Calculated properties

According to transition-state theory on HSE06-D3(BJ)//r²SCAN+rVV10, the reaction OH* + triazole → C2H2N3* + H2O (triazole = 1,2,4-triazole) on methylated amorphous SiO₂ with 2.8 × 10¹⁴ Si-CH₃/cm² and 1.4 × 10¹⁴ OH/cm² (SiOCH model) (at a gas pressure of 10 Pa, in a 1.45 nm² simulation cell) (remark: r2SCAN+rVV10 missed its lab check on sticking probabilities; one patch of a glass that a learned potential made; the slab may have a lower form) has an Arrhenius Ea of the reaction from the adsorbed state at 250 °C of 1.53 eV, a log10(k/s⁻¹) from the adsorbed state at 250 °C of -2.7, a log10(k_−1/s⁻¹) for the reverse step at 250 °C of 8.3 and a log10 of the probability of reaction per gas-surface collision at 250 °C of -10.8.